Calculated properties

compound & space group & method & energy separation between the two highest valence bands [eV] \\
\hline
PbICl & Pnma & r2SCAN+rVV10 & 0.00 \\
K2PtF6 (potassium platinum fluoride) & P-3m1 & r2SCAN & 0.00 \\
K2SiS3 & C2/m & r2SCAN+rVV10 & 0.02 \\
KInSe2 (potassium indium selenide) & C2/c & r2SCAN+rVV10 & 0.00 \\
La2BeGa2O7 (lanthanum beryllium gallium oxide) & P-42_1m & r2SCAN & 0.00 \\
Y2BiSbO8 & Cmmm & r2SCAN & 0.25 \\
Ce2O(AsO4)2 & Cmce & r2SCAN & 0.00 \\
Sr8Bi5Cl (strontium bismuth chloride) & I-4 & r2SCAN+rVV10 & 0.00 \\
Cu2HfS3 (copper hafnium sulfide) & P2_1/m & r2SCAN & 0.10 \\
K3AgMgCl6 (potassium silver magnesium chloride) & R-3m & r2SCAN+rVV10 & 0.00 \\
LaAl2B28 (lanthanum aluminum boride) & P1 & r2SCAN & 1.11 \\
TlDyTe2 (thallium dysprosium telluride) & R-3m & r2SCAN+rVV10 & 0.91 \\